Simulation summary

Calculations on ZrTi₂H₄ (space group Fd-3m, no. 227) with r2SCAN yield an elastic constant C11 of 231 GPa, an elastic constant C12 of 92.3 GPa and an elastic constant C44 of 77.0 GPa. With r2SCAN, we obtain for Y₃IrAg (space group Fmmm, no. 69) an elastic constant C44 of 21.3 GPa, an elastic constant C55 of 7.6 GPa and an elastic constant C66 of 5.5 GPa. With r2SCAN, we obtain for MgTiB₄ (space group Immm, no. 71) an elastic constant C44 of 151 GPa, an elastic constant C55 of 162 GPa and an elastic constant C66 of 256 GPa. Calculations on Cu₅Sn (space group C2, no. 5) with r2SCAN yield an elastic constant C44 of 45.1 GPa, an elastic constant C55 of 49.4 GPa, an elastic constant C66 of 22.1 GPa, an elastic constant C15 of 2.6 GPa, an elastic constant C25 of -2.2 GPa and an elastic constant C35 of 0.7 GPa. With r2SCAN, we obtain for YMg14Al (space group Amm2) an elastic constant C44 of 7.8 GPa, an elastic constant C55 of 20.0 GPa and an elastic constant C66 of 18.3 GPa. Calculations on HfPtGe (space group Pnma, no. 62) with r2SCAN yield an elastic constant C11 of 273 GPa, an elastic constant C12 of 142 GPa, an elastic constant C13 of 129 GPa, an elastic constant C22 of 280 GPa, an elastic constant C23 of 143 GPa and an elastic constant C33 of 341 GPa. With r²SCAN+rVV10, we obtain for BaYAgTeSe₂ (space group Cmcm, no. 63) (remark: elastically unstable) an elastic constant C11 of 97.6 GPa, an elastic constant C12 of 32.4 GPa, an elastic constant C13 of 17.9 GPa, an elastic constant C22 of 59.8 GPa, an elastic constant C23 of 20.2 GPa and an elastic constant C33 of 78.0 GPa. With r2SCAN, we obtain for Rh₅PtAl₆ (space group Cmmm, no. 65) an elastic constant C44 of 118 GPa, an elastic constant C55 of 119 GPa and an elastic constant C66 of 135 GPa. Calculations on RbCuPdSe₅ (space group P2₁/m, no. 11) with r2SCAN yield an elastic constant C46 of 3.4 GPa. Calculations on Ca₂Rh₂Zn₃Ga (space group Cm, no. 8) with r2SCAN yield an elastic constant C11 of 84.2 GPa, an elastic constant C12 of 51.4 GPa, an elastic constant C13 of 46.2 GPa, an elastic constant C22 of 118 GPa, an elastic constant C23 of 61.3 GPa and an elastic constant C33 of 88.8 GPa. With r2SCAN, we obtain for U₄RhGa₁₂ (space group Im-3m, no. 229) an elastic constant C11 of 186 GPa, an elastic constant C12 of 55.6 GPa and an elastic constant C44 of 79.1 GPa. With r2SCAN, we obtain for LaPtGeSi₂ (space group I4mm, no. 107) an elastic constant C11 of 183 GPa, an elastic constant C12 of 85.1 GPa, an elastic constant C13 of 76.7 GPa, an elastic constant C33 of 196 GPa, an elastic constant C44 of 58.9 GPa and an elastic constant C66 of 59.5 GPa. Calculations on SrCa2GeO (space group P4/mmm) with r2SCAN yield an elastic constant C11 of 123 GPa, an elastic constant C12 of 33.8 GPa, an elastic constant C13 of 21.2 GPa, an elastic constant C33 of 136 GPa, an elastic constant C44 of 43.0 GPa and an elastic constant C66 of 60.2 GPa. Calculations on NaTiP₂O₇ (space group P2₁/c, no. 14) with r²SCAN+U yield an elastic constant C46 of -15.3 GPa. Calculations on Mg₆NiBi₂ (space group P-62m, no. 189) with r2SCAN yield an elastic constant C11 of 82.5 GPa, an elastic constant C12 of 33.3 GPa, an elastic constant C13 of 25.0 GPa, an elastic constant C33 of 86.8 GPa and an elastic constant C44 of 19.2 GPa. With r2SCAN, we obtain for Sc₃GaAl₂ (space group P4/mmm, no. 123) an elastic constant C11 of 99.2 GPa, an elastic constant C12 of 74.0 GPa, an elastic constant C13 of 74.1 GPa, an elastic constant C33 of 96.4 GPa, an elastic constant C44 of 91.5 GPa and an elastic constant C66 of 91.5 GPa.